{"formula": "Sc2Zr4Sn3C3", "sg": "C2/c", "xc": "r²SCAN", "density of states at the Fermi level [per eV per atom]": 0.33}
{"formula": "Y2PTe", "sg": "R3m", "xc": "r2SCAN+rVV10", "density of states at the Fermi level [per eV per atom]": 0.49}
{"formula": "Sc2Ti2CBi2", "sg": "I4/mmm", "xc": "r²SCAN", "density of states at the Fermi level [per eV per atom]": 0.56}
{"formula": "Ag3BiTe4", "sg": "Pmn21", "xc": "r2SCAN+rVV10", "density of states at the Fermi level [per eV per atom]": 0.65}
{"formula": "Co2Pd", "sg": "I4/mmm", "xc": "r²SCAN", "density of states at the Fermi level [per eV per atom]": 0.80}
{"formula": "SrLaMg", "sg": "I4mm", "xc": "r²SCAN", "density of states at the Fermi level [per eV per atom]": 0.85}
{"formula": "SmNiGa", "sg": "Pnma", "xc": "r²SCAN", "density of states at the Fermi level [per eV per atom]": 0.59}
{"formula": "Pt2InGe2", "sg": "C2/m", "xc": "r²SCAN", "density of states at the Fermi level [per eV per atom]": 0.23}
{"formula": "Sr3LaCd4", "sg": "P4/mmm", "xc": "r²SCAN", "density of states at the Fermi level [per eV per atom]": 0.69}
{"formula": "La2Cu3AuGa4", "sg": "P-4m2", "xc": "r²SCAN", "density of states at the Fermi level [per eV per atom]": 0.60}
{"formula": "AuZnAl", "sg": "Fddd", "xc": "r²SCAN", "density of states at the Fermi level [per eV per atom]": 0.31}
{"formula": "AgZnAl2", "sg": "C2/m", "xc": "r²SCAN", "density of states at the Fermi level [per eV per atom]": 0.29}